First-principles data

Compound  Case  Functional  Remark  Thermochemical threshold at 0 K [eV]
gas-phase dissociative electron attachment e⁻ + V(OiPr)2 → V(OiPr)⁻ + OiPr  -  r2SCAN-D4//ωB97X-D3(BJ)  not checked against measurements  4.20
F⁻ formation from gaseous BFCl2 by electron-induced ion-pair dissociation, leaving BCl2⁺  -  PBE0-D3(BJ)//ωB97X-D3(BJ)  not checked against measurements  11.13
gas-phase dissociative ionization e⁻ + Se(SiMe3)Cl → SeCl⁺ + SiMe3 + 2 e⁻  -  ωB97M-V//ωB97X-D3(BJ)  not checked against measurements  12.75
dissociative electron attachment to gas-phase SbH yielding H⁻ and Sb  -  B2GP-PLYP-D3(BJ)//ωB97X-D3(BJ)  not checked against measurements  1.90
gas-phase dissociative ionization e⁻ + Sc(SiMe3)Cl2 → Sc(SiMe3)Cl⁺ (rearranged) + Cl + 2 e⁻  -  ωB97M-V//ωB97X-D3(BJ)  not checked against measurements  11.08
gas-phase electron-impact dissociative ionization e + SiH2I → SiH2⁺ + I + 2e  -  CCSD(T)//ωB97X-D3(BJ)  not checked against measurements  11.29
Sn(NH2)2 + F⁻ channel of DEA to gaseous SnF(NH2)2  -  PBE0-D3(BJ)//ωB97X-D3(BJ)  not checked against measurements  -0.07
gas-phase electron-impact dissociative ionization RuO2Br2 + e⁻ → Br⁺ + RuO2Br + 2e⁻  -  PBE0-D3(BJ)//ωB97X-D3(BJ)  not checked against measurements  13.71
the gas-phase dissociative electron attachment e⁻ + OMCTS → C8H23O4Si4⁻ (SMILES [CH2][Si]1(C)O[Si](C)(C)O[Si](C)(C)O[Si](C)(C)O1) + H  parent molecule: octamethylcyclotetrasiloxane  r2SCAN-D4//ωB97X-D3(BJ)  not checked against measurements  2.90
gas-phase DEA pathway of Ga(CF3)3 with Ga(CF3)2⁻ as the ionic fragment and CF3 as the neutral fragment  -  ωB97M-V//ωB97X-D3(BJ)  not checked against measurements  0.13
gas-phase electron-impact dissociative ionization e + WOCl4(C2H4) → WOCl3(C2H4)⁺ + Cl + 2e  -  PBE0-D3(BJ)//ωB97X-D3(BJ)  not checked against measurements  10.57
the gas-phase dissociative electron attachment e⁻ + WF3Cl2 → WF3Cl⁻ + Cl  -  CCSD(T)//ωB97X-D3(BJ)  not checked against measurements  0.88
gas-phase dissociative electron attachment e⁻ + BMe2(OtBu) → BMe(OtBu) + CH3⁻  -  B2GP-PLYP-D3(BJ)//ωB97X-D3(BJ)  not checked against measurements  4.19
AlH(NiPr2) + H⁻ channel of DEA to gaseous AlH2(NiPr2)  -  PBE0-D3(BJ)//ωB97X-D3(BJ)  not checked against measurements  2.83
H⁻ formation from gaseous CF3CH2I by electron-induced ion-pair dissociation, leaving CF3CHI⁺  parent molecule: 1,1,1-trifluoro-2-iodoethane  r2SCAN-D4//ωB97X-D3(BJ)  not checked against measurements  12.30
gas-phase DEA channel WCl2(NH2) + e⁻ → WCl2 + NH2⁻  -  CCSD(T)//ωB97X-D3(BJ)  not checked against measurements; a ground state's spin is unsure  3.52
gas-phase dissociative ionization e⁻ + TiMeCl2 → TiMeCl⁺ + Cl + 2 e⁻  -  CCSD(T)//ωB97X-D3(BJ)  not checked against measurements  12.26
dissociative electron attachment to gas-phase HfCl2(NH3) yielding HfCl(NH3)⁻ + Cl  -  r2SCAN-D4//ωB97X-D3(BJ)  not checked against measurements; a ground state's spin is unsure  4.83
gas-phase electron-impact dissociative ionization e + TaOCl3 → TaOCl2⁺ + Cl + 2e  -  B2GP-PLYP-D3(BJ)//ωB97X-D3(BJ)  not checked against measurements  13.51
dissociative electron attachment to gas-phase IrOCl yielding IrO⁻ + Cl  -  ωB97M-V//ωB97X-D3(BJ)  not checked against measurements  2.11
gas-phase dissociative electron attachment e⁻ + MoCl2(PMe3) → MoCl(PMe3)⁻ + Cl  -  r2SCAN-D4//ωB97X-D3(BJ)  not checked against measurements  3.80
the gas-phase ion-pair formation e⁻ + FeCp(SiH3)(CO)2 → Fe(SiH3)(CO)2⁺ + Cp⁻ + e⁻  -  r2SCAN-D4//ωB97X-D3(BJ)  not checked against measurements; the double hybrid and the other functionals disagree  10.26
gas-phase dissociative electron attachment e⁻ + CuCl(vtms) → Cu(vtms) + Cl⁻  vtms: vinyltrimethylsilane  PBE0-D3(BJ)//ωB97X-D3(BJ)  not checked against measurements  1.58
dissociative electron attachment to gas-phase BiOCl yielding BiCl⁻ + O  -  PBE0-D3(BJ)//ωB97X-D3(BJ)  not checked against measurements  1.60